{"formula": "Mo(110) (clean) vs. a-InGaZnO₄ (6.9 OH nm⁻²)", "case": "initial uptake of MoO2Cl2 after the inhibitor (dimethylamino)trimethylsilane (100 Pa; a full layer wherever it stays), precursor pressure at the surface 10 Pa", "xc": "transition-state theory on optB88-vdW//r2SCAN+rVV10 (no better than guessing on published processes)", "remark": "r2SCAN+rVV10 missed its lab check on sticking probabilities; first steps on ideal surfaces, not a film's selectivity; one patch of a glass that a learned potential made; the slab has a lower form; this approach missed its lab check on selectivity; uptake on InGaZnO4 may be too low; uptake on Mo(110) may be too high", "lg of the substrate-to-substrate uptake rate ratio, Mo(110) divided by InGaZnO₄, T = 250 °C": 23.5, "lg of the substrate-to-substrate uptake rate ratio, Mo(110) divided by InGaZnO₄, T = 400 °C": 19.7}